Calculated properties

With PBEsol, we obtain for rhenium diffusion along the Σ5 (310)[001] symmetric tilt grain boundary in fcc iridium (remark: the same calculation in r2SCAN missed its lab check) a relative energy of substitutional Re, referenced to the most stable Re state there of 0.00 eV, a ΔE(Re_Ir–V_Ir) vs. the lowest-energy Re configuration there of 1.69 eV and an energy of the Re interstitial/interstitialcy relative to the lowest-energy Re configuration there of 1.93 eV.